At the r2SCAN+rVV10 level, RhSi₃SbAs₂ in Cm shows a D_calc of 5.59 g cm⁻³, a decomposition energy ΔEd (compound minus competing phases) of 51 meV per atom and a cohesive energy per atom of 4.43 eV/atom.
At the r2SCAN level, dolomite CaMgC₂O₆ in R-3 shows a D_calc of 2.88 g cm⁻³, a decomposition energy ΔEd (compound minus competing phases) of -6 meV per atom and a cohesive energy per atom of 5.93 eV/atom. In the lab, CaMgC2O6 (R-3) shows a density of 2.87 g/cm³ (dolomite, specific gravity).
At the PBEsol level, SnRuPa in Pnma shows a D_calc of 12.06 g cm⁻³ and a Fermi-level density of states of 1.01 per eV per atom.
At the r2SCAN+rVV10 level, MgSr₉Si₁₀P₂₀ in I-4 shows a D_calc of 3.16 g cm⁻³, a decomposition energy ΔEd (compound minus competing phases) of 35 meV per atom and a cohesive energy per atom of 4.24 eV/atom.
According to r2SCAN, Sn₃P₄ in P2₁/c has a D_calc of 4.77 g cm⁻³, a decomposition energy ΔEd (compound minus competing phases) of 3 meV per atom, a cohesive energy per atom of 3.36 eV/atom and a Fermi-level density of states of 0.11 per eV per atom.
According to PBEsol, PdLi₃H₄ in P-3m1 has a D_calc of 3.31 g cm⁻³ and a Fermi-level density of states of 0.05 per eV per atom.
At the r2SCAN level, CaLi₂P₂ in I4/mmm shows a D_calc of 2.25 g cm⁻³, a decomposition energy ΔEd (compound minus competing phases) of 18 meV per atom, a cohesive energy per atom of 3.36 eV/atom and a Fermi-level density of states of 0.03 per eV per atom.
At the r2SCAN level, VB₂ in I4₁/amd shows a D_calc of 5.18 g cm⁻³, a decomposition energy ΔEd (compound minus competing phases) of 15 meV per atom, a cohesive energy per atom of 6.44 eV/atom and a Fermi-level density of states of 0.45 per eV per atom. In experiments on VB2 (AlB2 type, P6/mmm), the density is 5.1 g/cm³ (X-ray density). In experiments on VB2 (hexagonal, P6/mmm), the cohesive energy is 6.43 eV per atom (atomization energy from thermochemical data at 298 K).